| crystal | symmetry | case | method | remark | result | observed |
|---|---|---|---|---|---|---|
| Ni3In | Pm-3m | (111) surface, 6.5 Å film | RPBE | - | workfunction 4.3 eV | - |
| H₄AsF | P6₃mc | O_F center, 1 out of 6 | RPBE | doubtful: it includes the strain energy of another functional's geometry | substitution energy 1.4 eV | - |
| sphalerite ZnSe | - | Va_Se⁰ center, supercell of 32 atoms, under selenium-rich conditions | DFT (PBE) | - | formation energy 3.4 eV | - |
| Mg₂CdZnO₄ | P3m1 | Va_Mg⁰ center (site 2 of 2), supercell of 32 atoms | MS2 | - | calculated largest gap near E_F 0.701 eV; calculated occupied-unoccupied gap 0.000 eV | - |
| Pb₄TeSSe₂ | P4mm | (110) surface plane, film thickness 15.4 Å | HSE06 hybrid DFT | - | calculated smallest valence-to-conduction band gap at the same k-point 0.951 eV | - |
| InGaO₃ | - | film, in (100) orientation,, approximately 13 Å thick, indexed in the unit cell of the ordered structure | r2SCAN meta-GGA | - | calculated smallest valence-to-conduction band gap at the same k-point 2.495 eV | - |
| TiWMoNi | F-43m | (110) surface plane, film thickness 8.7 Å | DFT (PBE) | - | mean density of states in a window of roughly ±0.2 eV centred on E_F 1.156 states/eV per atom | - |
| CoCu₂ | I4/mmm | (001) surface plane, film thickness 11.0 Å | DFT-LDA | - | mean density of states in a window of roughly ±0.2 eV centred on E_F 0.969 states/eV per atom; spin polarization near the Fermi level -60.21 %; maximum local spin moment 1.450 μ_B | - |
| CSi₇ | P-4m2 | Va_Si⁰ center (site 2 of 4), supercell of 32 atoms | DFT (PBE) | doubtful | mean density of states in a window of roughly ±0.4 eV centred on E_F 0.153 states/eV per atom | - |
| TiSnS₂Se₂ | C2/m | 2D sheet, 2-layer | PBE+D3(BJ) | - | mean density of states in a window of roughly ±0.2 eV centred on E_F 0.234 states/eV per atom | - |
| O'3-NaNiO₂ | - | (100) surface plane, film thickness 7.5 Å | r2SCAN meta-GGA | - | avg. NN distance r_NN 1.970 angstrom; vertical distance between the film's topmost and bottommost nuclei 6.910 angstrom; minimum atomic pair distance r_min 1.842 angstrom | - |
| CsYCdTe₂Se | Cmcm | - | HSE06@PBE | - | calculated E_g 2.3 eV | - |
| CdAl2 | Immm | (100) surface, 4.3 Å film | DFT (PBEsol) | - | avg. NN distance r_NN 2.901 angstrom; vertical distance between the film's topmost and bottommost nuclei 3.033 angstrom; minimum atomic pair distance r_min 2.829 angstrom | - |
| WSeTe | P-3m1 | 2D sheet, 2-layer | r²SCAN+D3(BJ) | doubtful | directionally averaged hole effective mass (harmonic mean) 0.522 m_e | - |
| Sn₂S₃Se | Cm | 2D sheet, 2-layer | r²SCAN+D3(BJ) | doubtful | E_vac − E_VBM 6.5 eV | - |
| alpha-Pt₂Si | - | Ni_Pt center, 1 out of 16 | DFT (PBEsol) | - | lattice parameter a 3.917 angstrom; unit-cell edge length c 5.912 angstrom; average bond length at the dopant site (10 nearest neighbors) 2.645 angstrom; ΔV/V (per-atom volumes) -1.162 % | - |
| hexagonal antiperovskite Ba₃NSb | - | (11-20) surface plane, film thickness 15.2 Å | DFT (PBE) | - | specific surface energy 0.4 J/m^2 | - |
| YAl2N3 | P21/m | (100) surface, 5.6 Å film | DFT (PBE) | - | calculated E_g 0.0 eV | - |
| ThAg₂ | P6/mmm | (11-20) surface plane, film thickness 12.0 Å | r²SCAN+SOC | - | workfunction 3.7 eV | - |
| TaWMo | Fmm2 | (010) surface, 11.5 Å film | DFT (PBE) | - | mean density of states in a window of roughly ±0.2 eV centred on E_F 0.748 states/eV per atom | - |
| ScAlN2 | P3m1 | (11-20) surface, 10.0 Å film | HSE06 hybrid DFT | - | electron affinity χ 1.8 eV | - |
| MoPb₂ | P6₄22 | - | DFT (PBEsol) | - | B_0 106 GPa | - |
| Se | Pm-3m | - | PET-OMat-S (machine-learned potential) | - | speed of sound (longitudinal, polycrystalline) 3.280 km/s; polycrystalline transverse sound velocity 0.850 km/s; Θ_D (elastic) 101.9 K | Se (amorphous): longitudinal speed of sound 1.84 km/s (290 K), transverse speed of sound 0.96 km/s (290 K); Se (hexagonal, P3121): Debye temperature 151.7 K (calorimetric) |
| thortveitite-type In₂Ge₂O₇ | C2/m | (110) surface plane, film thickness 5.3 Å | DFT-LDA | - | calculated smallest valence-to-conduction band gap at the same k-point 1.436 eV | bulk In2Ge2O7 (C2/m): band gap 4.43 eV |
| Na5Cl3Br2 | C2/m | (100) surface, 18.2 Å film | BLYP | doubtful: it includes the strain energy of another functional's geometry | specific surface energy 0.1 J/m^2 | - |
| ZrRuNiSi2 | I-4m2 | (100) surface, 3.8 Å film | DFT (PBE) | - | specific surface energy 2.0 J/m^2 | - |
| ZrReSi | P31m | - | DFT-LDA | - | mean density of states in a window of roughly ±0.4 eV centred on E_F 0.276 states/eV per atom | - |
| HfTiN | Pmn2₁ | (010) surface plane, film thickness 10.3 Å | DFT (PBEsol) | - | workfunction 3.7 eV | - |
| Au₂InSn₂Sb | P-4m2 | Sn_Sb⁰ center, 24 atoms per supercell, pure elements as reference | DFT (PBEsol) | - | formation energy -0.3 eV | - |
| rock-salt ScS | Fm-3m | (110) surface, 3.6 Å film | DFT-LDA | - | workfunction 3.4 eV | - |
| Ruddlesden–Popper KLaTiO₄ | - | (100) surface plane, film thickness 9.5 Å | DFT (PBEsol) | - | specific surface energy 0.9 J/m^2 | - |
| Nb3WS4Te4 | R3m | - | PBE+D3(BJ) | doubtful | mean density of states in a window of roughly ±0.4 eV centred on E_F 0.586 states/eV per atom | - |